Computed values

Compound & Case & Theory & Remark & Result \\
\hline
bare Rh(111) & Cl atom (in Cl2MoO; bonded to Mo, and to Rh of the surface) of reacted MoOCl4 (split into Cl2MoO (on Rh) and 2 × Cl (on Rh)), coverage 1.01 per nm² & r2SCAN ΔSCF on r2SCAN+rVV10 geometries & not checked against measurements; other products may be lower & ΔBE(Cl 2p3/2) vs. Cl bonded to Mo in MoOCl$_{4}$(g) (adsorbate-free surface work function Φ added) -1.92 eV; Cl 2p3/2 BE shift, initial-state part (adsorbate-free surface WF added, reference: Cl bonded to Mo in gas-phase MoOCl$_{4}$) 0.56 eV; Cl 2p3/2 BE shift due to final-state effects, referenced to Cl bound to Mo in MoOCl$_{4}$ vapor (WF of the adsorbate-free surface added to the BE) -2.48 eV \\
gaseous dichlorodioxomolybdenum (MoO2Cl2) & Cl atom (bonded to Mo; one of 2 alike), isolated molecule & all-electron r2SCAN ΔSCF on r2SCAN+rVV10 geometries & its lab check passed, but lacked some of these elements & Cl 2p3/2 binding energy shift relative to Cl bonded to H in gas-phase HCl -0.83 eV \\
bare CoSi2(111), ending in a Si-Co-Si trilayer & Cl atom (bonded to Si and Co of the surface) of reacted PCl3 (split into P (on Co and Si), 2 × Cl (on Si) and Cl (on Co and Si)), coverage 0.91 per nm² & r2SCAN ΔSCF on r2SCAN+rVV10 geometries & not checked against measurements; other products may be lower & ΔBE(Cl 2p3/2) vs. Cl bonded to P in PCl$_{3}$(g) (adsorbate-free surface work function Φ added) -1.96 eV; Cl 2p3/2 BE shift, initial-state part (adsorbate-free surface WF added, reference: Cl bonded to P in gas-phase PCl$_{3}$) 0.60 eV; Cl 2p3/2 BE shift due to final-state effects, referenced to Cl bound to P in PCl$_{3}$ vapor (WF of the adsorbate-free surface added to the BE) -2.56 eV \\
clean C54-TiSi$_{2}$(001) & Cl atom (bonded to Ti of the surface; one of 3 alike) of reacted InCl3 (split into In (on Si) and 3 × Cl (on Ti)), coverage 0.64 × 10¹⁴ cm⁻² & r2SCAN ΔSCF on r2SCAN+rVV10 geometries & not checked against measurements; the thin slab distorts; the surface is metastable, as it has a lower form; other products may be lower & ΔBE(Cl 2p3/2) vs. Cl bonded to In in InCl$_{3}$(g) (adsorbate-free surface work function Φ added) -3.83 eV; Cl 2p3/2 BE shift, initial-state part (adsorbate-free surface WF added, reference: Cl bonded to In in gas-phase InCl$_{3}$) -1.31 eV; Cl 2p3/2 BE shift due to final-state effects, referenced to Cl bound to In in InCl$_{3}$ vapor (WF of the adsorbate-free surface added to the BE) -2.52 eV \\
W(110)-(2×1) with 0.5 ML of O in threefold hollow sites & Cl atom (bonded to 3 W of the surface) of reacted SiMe3Cl (split into C3H9Si (on O) and Cl (on W)), coverage 0.88 × 10¹⁴ cm⁻² & r2SCAN ΔSCF on r2SCAN+rVV10 geometries & not checked against measurements; other products may be lower & core-level Cl 2p3/2 binding-energy shift (relative to Cl bonded to Si in gaseous SiMe3Cl, after adding the adsorbate-free surface's work function) -1.04 eV; initial-state part of the Cl 2p3/2 shift (relative to Cl bonded to Si in gaseous SiMe3Cl, after adding the adsorbate-free surface's work function) 2.14 eV; final-state (screening) part of the Cl 2p3/2 shift (relative to Cl bonded to Si in gaseous SiMe3Cl, after adding the adsorbate-free surface's work function) -3.18 eV \\
NiSi(010) (clean surface, Pnma indexing, b = shortest axis) & Cl atom (bonded to Ta, and to Ni of the surface; Cl-Ta 2.44 Å, Cl-surface Ni 2.31 Å) of intact adsorbed TaCl5, coverage 0.89 × 10¹⁴ cm⁻² & PBEsol ΔSCF on r2SCAN+rVV10 geometries & not checked against measurements; the thin slab distorts; the surface is metastable, as it has a lower form; at best metastable, as a reacted form is lower & ΔE$_{B}$(Cl 2p3/2) + Φ(adsorbate-free surface), relative to the average over 5 Cl bonded to Ta in gaseous TaCl$_{5}$ -2.38 eV \\
Si(100)(2×1) with 0.5 ML NH$_{2}$ and 0.5 ML H paired on each dimer, with NH$_{2}$ confined to one side of the row & Cl atom (bonded to Ta; one of 5 alike) of intact adsorbed TaCl5, coverage 0.85 × 10¹⁴ cm⁻² & r2SCAN ΔSCF on r2SCAN+rVV10 geometries & not checked against measurements; less sure, as electrons probably drifted into a level that the hole pulls down & Cl 2p3/2 CLS relative to gas-phase TaCl$_{5}$ (Cl bonded to Ta, averaged over 5 atoms) -2.56 eV; final-state (screening) contribution to the Cl 2p3/2 binding-energy shift relative to Cl bonded to Ta in gaseous TaCl$_{5}$, averaged over 5 such atoms -1.32 eV \\
α-cristobalite SiO$_{2}$(101) with 4.9 Q³ silanols/nm² & Cl atom (in Cl3HSW; bonded to W; accepting 2 H bonds from O; one of 3 alike) of the adsorbed product of the step O-WCl4* + H2S → O-WCl3(SH)* + HCl (earlier: WCl5 binds at O-H and loses Cl as HCl), coverage 0.61 × 10¹⁴ cm⁻² & r2SCAN ΔSCF on r2SCAN+rVV10 geometries & not checked against measurements; the product may have lower forms & Cl 2p3/2 binding energy shift relative to Cl bonded to H in gas-phase HCl -2.23 eV; initial-state contribution to the Cl 2p3/2 core-level shift relative to Cl bonded to H in gas-phase HCl 0.18 eV; Cl 2p3/2 BE shift due to final-state effects, referenced to Cl bound to H in HCl vapor -2.41 eV \\
clean In$_{0.5}$Ga$_{0.5}$As(110) surface & Cl atom (in ClH2Si; bonded to Si) of reacted SiH2Cl2 (split into ClH2Si (on As) and Cl (on Ga)), coverage 0.69 × 10¹⁴ cm⁻² & HSE06 ΔSCF on r2SCAN+rVV10 geometries & not checked against measurements; the alloy is an ordered stand-in; other products may be lower & Cl 2p3/2 binding energy shift relative to Cl bonded to Si in gas-phase SiH$_{2}$Cl$_{2}$ -1.61 eV \\
adsorbate-free Ir (111) facet & Cl atom (bonded to In, and to Ir of the surface; one of 2 alike) of intact adsorbed InCl3, coverage 0.98 × 10¹⁴ cm⁻² & r2SCAN ΔSCF on r2SCAN+rVV10 geometries & not checked against measurements; at best metastable, as a reacted form is lower & ΔBE(Cl 2p3/2) vs. Cl bonded to In in InCl$_{3}$(g) (adsorbate-free surface work function Φ added) -2.57 eV; Cl 2p3/2 BE shift, initial-state part (adsorbate-free surface WF added, reference: Cl bonded to In in gas-phase InCl$_{3}$) 0.29 eV; Cl 2p3/2 BE shift due to final-state effects, referenced to Cl bound to In in InCl$_{3}$ vapor (WF of the adsorbate-free surface added to the BE) -2.86 eV \\
adsorbate-free Co (0001) facet & Cl atom (bonded to Ti, and to 2 Co of the surface; one of 2 alike) of intact adsorbed TiCl4, coverage 1.19 × 10¹⁴ cm⁻² & r2SCAN ΔSCF on r2SCAN+rVV10 geometries & not checked against measurements & ΔBE(Cl 2p3/2) vs. Cl bonded to Ti in TiCl$_{4}$(g) (adsorbate-free surface work function Φ added) -2.07 eV; Cl 2p3/2 BE shift, initial-state part (adsorbate-free surface WF added, reference: Cl bonded to Ti in gas-phase TiCl$_{4}$) 0.49 eV; Cl 2p3/2 BE shift due to final-state effects, referenced to Cl bound to Ti in TiCl$_{4}$ vapor (WF of the adsorbate-free surface added to the BE) -2.56 eV \\
hydroxylated (0001) surface of α-Al$_{2}$O$_{3}$ with OH coverages of 5.1 nm⁻² (terminal) and 5.1 nm⁻² (bridging) & Cl atom (bonded to Hf; accepting an H bond from O; one of 2 alike) of intact adsorbed HfCl4, coverage 0.73 × 10¹⁴ cm⁻² & HSE06 ΔSCF on r2SCAN+rVV10 geometries & not checked against measurements; a bond of the surface opens & Cl 2p3/2 binding energy shift relative to Cl bonded to Hf in gas-phase HfCl$_{4}$ -1.26 eV \\
bare NiAl(110) & Cl atom (bonded to Ta, and to Al of the surface; one of 4 alike) of intact adsorbed TaCl5, coverage 1.08 per nm² & PBEsol ΔSCF on r2SCAN+rVV10 geometries & not checked against measurements & ΔE$_{B}$(Cl 2p3/2) + Φ(adsorbate-free surface), relative to the average over 5 Cl bonded to Ta in gaseous TaCl$_{5}$ -2.20 eV \\
adsorbate-free Al (111) facet & Cl atom (in Cl3Ti; bonded to Ti) of the adsorbed product of the step TiCl4 → TiCl3* + Cl*, coverage 0.91 × 10¹⁴ cm⁻² & PBEsol ΔSCF on r2SCAN+rVV10 geometries & not checked against measurements; the product may have lower forms & ΔBE(Cl 2p3/2) vs. Cl bonded to Ti in TiCl$_{4}$(g) (adsorbate-free surface work function Φ added) -3.47 eV \\
Mo(110)-(2×1) with 0.5 ML of O in threefold hollow sites & Cl atom (bonded to W, and to 3 Mo of the surface) of intact adsorbed WCl5, coverage 0.89 × 10¹⁴ cm⁻² & PBEsol ΔSCF on r2SCAN+rVV10 geometries & not checked against measurements; partly dissociated, with a bond stretched by over 18%; at best metastable, as a reacted form is lower & ΔBE(Cl 2p3/2) vs. Cl bonded to H in HCl(g) (adsorbate-free surface work function Φ added) -3.00 eV \\
(0001) surface of β-Si$_{3}$N$_{4}$ with OH and NH coverages of 6.0 and 6.0 nm⁻² & Cl atom (bonded to Al; accepting an H bond from O; one of 3 alike) of intact adsorbed AlCl3, coverage 0.67 × 10¹⁴ cm⁻² & r2SCAN ΔSCF on r2SCAN+rVV10 geometries & not checked against measurements; the surface is metastable, as it has a lower form; a bond of the surface opens & Cl 2p3/2 binding energy shift relative to Cl bonded to Al in gas-phase AlCl$_{3}$ -1.75 eV; initial-state contribution to the Cl 2p3/2 core-level shift relative to Cl bonded to Al in gas-phase AlCl$_{3}$ -0.70 eV; Cl 2p3/2 BE shift due to final-state effects, referenced to Cl bound to Al in AlCl$_{3}$ vapor -1.05 eV \\